{"formula": "O2Si", "sg": "P1", "case": "(001) in-plane biaxial strain of -3.6%, no out-of-plane cell relaxation", "xc": "PBEsol", "mean in-plane normal stress in the tension-positive convention [GPa]": -3.405}
{"formula": "O9Sr3Ti2Zr", "sg": "P4/mmm", "case": "(001)-plane biaxial strain: +3%", "xc": "PBE", "mean in-plane normal stress in the tension-positive convention [GPa]": 8.983}
{"formula": "AsCu4Sb", "sg": "P4mm", "case": "(001)-plane biaxial strain: +1.5%", "xc": "PBE", "remark": "doubtful", "mean in-plane normal stress in the tension-positive convention [GPa]": 1.865}
{"formula": "Ge2HfN4", "sg": "Pm", "case": "(010)-plane biaxial strain: +4.5%", "xc": "PBEsol", "mean in-plane normal stress in the tension-positive convention [GPa]": 13.10}
{"formula": "Ba2O6PbTi", "sg": "Amm2", "case": "(001) in-plane biaxial strain of +3%, no out-of-plane cell relaxation", "xc": "r2SCAN", "mean in-plane normal stress in the tension-positive convention [GPa]": 7.776}
{"formula": "ZnSiO3", "sg": "Ibam", "case": "+3% biaxial strain in the (001) plane, other dimensions held", "xc": "PBEsol", "mean in-plane normal stress in the tension-positive convention [GPa]": 6.586}
{"formula": "Au5Sb", "sg": "R32", "case": "+0.8% biaxial strain in the (0001) plane", "xc": "PBEsol", "mean in-plane normal stress in the tension-positive convention [GPa]": 0.727}
{"formula": "Cu6S5Se", "sg": "Cm", "case": "(010)-plane biaxial strain: -2.4%", "xc": "PBEsol", "remark": "doubtful", "mean in-plane normal stress in the tension-positive convention [GPa]": -3.474}
{"formula": "rock-salt KCl", "sg": "Fm-3m", "case": "-3.6% biaxial strain in the (001) plane", "xc": "PBE", "mean in-plane normal stress in the tension-positive convention [GPa]": -1.928}
{"formula": "NiCu3", "sg": "R-3m", "case": "+1% biaxial strain in the (0001) plane, other dimensions held", "xc": "PBE", "remark": "doubtful", "mean in-plane normal stress in the tension-positive convention [GPa]": 3.713}
{"formula": "Cd2SeTe", "sg": "P3m1", "case": "(0001) in-plane biaxial strain of +3%, no out-of-plane cell relaxation", "xc": "PBE", "mean in-plane normal stress in the tension-positive convention [GPa]": 2.343}
{"formula": "Bi3Ge4ScTe10", "sg": "Pm", "case": "(001)-plane biaxial strain: -0.75%", "xc": "r2SCAN", "mean in-plane normal stress in the tension-positive convention [GPa]": -0.736}